First-principles data

We ran r2SCAN-L on W2RuPt9 [P4/mmm] and found that its ΔHf is -0.02 eV per atom.

We ran HSE on CrTe3 [P21/m] (remark: doubtful: it includes the strain energy of another functional's geometry) and found that its ΔHf is -0.09 eV per atom.

We ran SOGGA on Ta5C3P2 [R-3m, #166] and found that its volume per atom is 12.6 A^3/atom.

When Ti2CuAl [P21/m, #11] is calculated with PET-MAD-S 1.6 (machine-learned potential), the ΔHf is -0.20 eV per atom.

We ran HSE06+D3(BJ) on VSnSe2Te2 [P2/m] (remark: not the ground state) and found that its total magnetic moment per atom is 0.31 μ_B/atom.

We ran r²SCAN on Ca3VN3 [Cmcm, #63] and found that its calculated band gap Eg is 1.07 eV.

When Hf3MnPd12 [P4/mmm] (+1.5% shear strain between [001] and [110]) is calculated with r²SCAN, the electronic density of states near the Fermi level (within about 0.4 eV) is 0.320 states/eV per atom, the spin polarisation near the Fermi level is 4.69 %, the E_strained − E_unstrained is 1.149 meV/atom and the shear stress component is 1.577 GPa.

When ScFe2Ga4 [I4/mmm, #139] is calculated with MACE-MPA-0 (machine-learned potential), the incompressibility is 105 GPa.

We ran LDA on GaBN2 [P3m1] and found that its directionally averaged hole effective mass (harmonic mean) is 0.703 m₀.

We ran GGA-PBEsol on MnCoGa [I4mm, #107] and found that its unit-cell edge length a is 2.959 Å, its lattice constant c is 8.284 Å, its calculated density is 8.404 g/cm³ and its mean NN distance is 2.476 Å.

We ran MS2 on RbYBiH [R3m, #160] (remark: doubtful) and found that its electron effective mass m* is 1.64 m₀.

We ran vdW-DF-cx on TiMo3Se6Te2 [Imm2, #44] and found that its electronic density of states near the Fermi level (within about 0.4 eV) is 0.465 states/eV per atom.

When CsTlZn2Sb2 [P-3m1] is calculated with GGA-PBEsol, the ΔHf is -0.17 eV per atom.

We ran GGA-PBEsol on Ce2IrGe [P21/m, #11] and found that its ΔHf is -0.71 eV per atom.

We ran MACE-MPA-0 (machine-learned potential) on In4NPSb2 [R3m, #160] (under biaxial strain of -3% in the (0001) plane) and found that its E_strained − E_unstrained is 12.32 meV/atom and its mean in-plane stress σ∥ (positive = tensile) is -2.278 GPa.

We ran PET-OMAD-S (machine-learned potential) on B5PN2Sb2 [I-4m2] and found that its ΔHf is 0.28 eV per atom.

We ran GGA-PBEsol on Cs2UO2I4 [C2/m, #12] (remark: doubtful) and found that its directionally averaged hole effective mass (harmonic mean) is 1.376 m₀, its ν (Hill average) is 0.340 and its longitudinal wave velocity of the polycrystalline aggregate is 1.595 km s⁻¹.

We ran PBEsol+D3(BJ) on LaO2 [Fm-3m, #225] (remark: doubtful: a missing or small moment may come from starting with too little spin, or none) and found that its electronic density of states near the Fermi level (within about 0.2 eV) is 1.887 states/eV per atom and its average vF is 1.644 10⁵ m/s.

We ran PET-MAD-S 1.6 (machine-learned potential) on SrMg2Ir4Si4 [I-42m, #121] and found that its VRH shear modulus G is 67.28 GPa, its VRH Young's modulus is 174.0 GPa, its single-crystal elastic constant C11 is 225.2 GPa, its single-crystal elastic constant C12 is 66.98 GPa, its single-crystal elastic constant C13 is 108.2 GPa and its single-crystal elastic constant C33 is 258.2 GPa.

Measurements on AgGaSe2 (chalcopyrite, I-42d) find a band gap of 1.74 eV (direct). When AgGaSe2 [Aem2, #39] is calculated with GGA-PBEsol, the calculated band gap Eg is 0.00 eV.

When Fe2Pt3Pd7 [C2/m, #12] is calculated with r²SCAN, the total magnetic moment per atom is 0.82 μ_B/atom.

We ran PBEsol+DMFT on FePd2Ni [P2/m, #10] (pressure: 12 GPa) and found that its calculated band gap Eg is 0.00 eV.

We ran MACE-MPA-0+D3(BJ) (machine-learned potential) on Ca3Mg2Au2P4 [P-3m1, #164] (remark: without LO-TO splitting) and found that its highest Γ-point phonon frequency is 315 1/cm.

When Lu2Pb2O7 [Fd-3m, #227] (constrained to the Lu2Ru2O7 lattice) is calculated with HSE, the strong-absorption onset (α = 10 μm⁻¹) is 4.319 eV, the reflectance at 589 nm is 13.62 %, the refractive index at 589 nm is 2.170, the k (589 nm) is 0.000, the refractive index at 193 nm is 2.286 and the k (193 nm) is 0.660.

We ran LDA on AuPd2In2 [I4mm, #107] (constrained to the AuCu2In2 lattice) and found that its calculated band gap Eg is 0.00 eV.

We ran GGA-PBEsol on RbCrTe2O8 [P-3, #147] and found that its total magnetic moment per atom is 0.25 μ_B/atom.

When CrInF6 [R-3, #148] is calculated with LDA+U, the directionally averaged hole effective mass (harmonic mean) is 3.958 m₀ and the highest spin moment of any atom is 2.778 μB.

We ran TASK on CaInAsSe [R3m, #160] and found that its calculated direct gap Eg,dir is 1.340 eV.

When NiLi2Mn2O6 [R3] is calculated with HSE, the highest spin moment of any atom is 2.957 μB.

When InB3N4 [Imm2] is calculated with r²SCAN (remark: doubtful: the gap is so narrow that the bands may be inverted), the electron effective mass m* is 0.64 m₀.

When BiInO3 [Pnma, #62] is calculated with PBEsol+D3, the calculated band gap Eg is 2.40 eV.

We ran PBEsol+DMFT on KVSe2 [P63/mmc] and found that its max. long-lived d moment (PM state) is 0.392 μB and its largest equal-time local magnetic moment of any d shell is 2.011 μB.